compound & space group & system & method & calculated widest gap near the Fermi level [eV] & calculated gap between filled and empty levels [eV] \\
\hline
PbSn2Te3 & Immm, #71 & neutral Pb vacancy, 30-atom supercell & HSE & 0.577 & 0.000 \\